DFT results

We ran DFT-HSE06 on interstitial C next to interstitial O in diamond cubic Si (space group Fd-3m) (remark: shallow levels aren't counted) and found that its maximum stable defect charge q is 1 e and its lowest stable charge state is 0 e.
We ran DFT-HSE06 on C on Si's site next to P on Si's site in 4H-SiC (space group P63mc) (remark: shallow levels aren't counted) and found that its maximum stable defect charge q is 1 e and its lowest stable charge state is -1 e.
When a C substitutional on Al neighboring a Ti substitutional on Al in corundum (alumina) is calculated with DFT-HSE06 (remark: shallow levels aren't counted), the maximum stable defect charge q is 2 e.
When an In substitutional on Hf neighboring a Mg substitutional on Hf in m-hafnium oxide is calculated with DFT-HSE06 (remark: the host may rearrange around In_Hf–Mg_Hf(+2); shallow levels aren't counted), the maximum stable defect charge q is 2 e.